First-principles data

H2FeO2, ultrathin sheet, both in-plane lattice constants changed by -1%; r²SCAN; valence band maximum below the vacuum level: 1.18 eV
Bi2S3, ultrathin sheet; PBE+D4; valence band maximum below the vacuum level: 6.41 eV
GeSnS2Se2, ultrathin sheet, +1.2% uniaxial strain along the shortest lattice vector; LDA; valence band maximum below the vacuum level: 6.26 eV
As2S3, ultrathin sheet, uniaxial strain of +2% in the sheet plane, transverse to the shortest primitive vector, no Poisson relaxation; SCAN; valence band maximum below the vacuum level: 6.08 eV
PTeSbSe2, ultrathin sheet, with the lattice vectors of PTeAsSe2; r²SCAN (remark: doubtful); valence band maximum below the vacuum level: 4.67 eV
PbTiBr6, ultrathin sheet, uniaxial strain of +3.2% parallel to the shortest primitive vector, no Poisson relaxation; LDA; valence band maximum below the vacuum level: 6.86 eV
GaSe, ultrathin sheet, -1.5% in-plane uniaxial strain perpendicular to the shortest lattice vector; GGA-PBE; valence band maximum below the vacuum level: 5.82 eV
AsP, ultrathin sheet, both in-plane lattice constants changed by +1.5%; rSCAN; valence band maximum below the vacuum level: 4.94 eV
SnGeSeTe, ultrathin sheet, +2% uniaxial strain along the shortest lattice vector; rev-vdW-DF2 (remark: doubtful); valence band maximum below the vacuum level: 4.97 eV
NaScI4, ultrathin sheet; GGA-PBE; valence band maximum below the vacuum level: 6.19 eV
PbBi2Te4, ultrathin sheet; GGA-PBEsol; valence band maximum below the vacuum level: 5.41 eV
As2Te3, ultrathin sheet; r²SCAN; valence band maximum below the vacuum level: 4.85 eV
ZrNCl, ultrathin sheet, -1.5% in-plane uniaxial strain perpendicular to the shortest lattice vector; r²SCAN; valence band maximum below the vacuum level: 6.92 eV
As4S3Se3, sheet, -1% biaxial strain in its plane; HSE06@PBE (remark: doubtful); valence band maximum below the vacuum level: 5.54 eV
InSe, sheet; GGA-PBEsol; valence band maximum below the vacuum level: 5.98 eV
Bi4Se3Te3, ultrathin sheet; HSE06 (remark: doubtful); valence band maximum below the vacuum level: 5.83 eV
SnPbSSe, ultrathin sheet, both in-plane lattice constants changed by -0.75%; PW91 (remark: doubtful); valence band maximum below the vacuum level: 4.55 eV
AgSbBr4, ultrathin sheet; GGA-PBEsol; valence band maximum below the vacuum level: 5.88 eV
SnSSe, sheet; GGA-PBE (remark: doubtful); valence band maximum below the vacuum level: 6.07 eV
ZrSSe, ultrathin sheet; GGA-PBE; valence band maximum below the vacuum level: 5.78 eV
ZrSn2SSe5, ultrathin sheet; rev-vdW-DF2 (remark: doubtful); valence band maximum below the vacuum level: 6.08 eV
ZrSe2, ultrathin sheet; r²SCAN; valence band maximum below the vacuum level: 5.85 eV
InGaS2, ultrathin sheet; r2SCAN+D4 (remark: doubtful); valence band maximum below the vacuum level: 6.79 eV
MoO2, ultrathin sheet; GGA-PBEsol; valence band maximum below the vacuum level: 6.66 eV
In2PBr, sheet, +2.4% biaxial strain in its plane; PBE+D3(BJ) (remark: doubtful: the k-points may have missed a band edge, or a crossing of bands); valence band maximum below the vacuum level: 5.74 eV
VTe2, ultrathin sheet; GGA-PBE; valence band maximum below the vacuum level: 5.10 eV
GeSb2SeTe3, sheet, +1.2% biaxial strain in its plane; RPBE (remark: doubtful); valence band maximum below the vacuum level: 4.94 eV
WMoO6, sheet; GGA-PBE (remark: doubtful); valence band maximum below the vacuum level: 8.75 eV
W2MoS3Se3, sheet, +1% biaxial strain in its plane; GGA-PBE (remark: doubtful); valence band maximum below the vacuum level: 5.37 eV
ZrTiSn2S8, ultrathin sheet; HSE06; valence band maximum below the vacuum level: 7.10 eV
InSbSeTe2, ultrathin sheet; HSE06@PBE (remark: doubtful); valence band maximum below the vacuum level: 5.44 eV
Sb2S3, ultrathin sheet, with the lattice vectors of Sb2Se3; SCAN; valence band maximum below the vacuum level: 5.76 eV